Computed values

* GaAl4As5 (gallium aluminum arsenide) in I-4: AM05 (remark: doubtful) average electron effective mass 0.32 m₀
* LaNaOS in P4/nmm: BEEF-vdW average electron effective mass 0.42 m₀
* InAl4Sb5 (indium aluminum antimonide) in Imm2: AM05 (remark: doubtful) average electron effective mass 0.07 m₀
* InGa2Al2Sb5 (indium gallium aluminum antimonide) in Imm2: r2SCAN average electron effective mass 0.05 m₀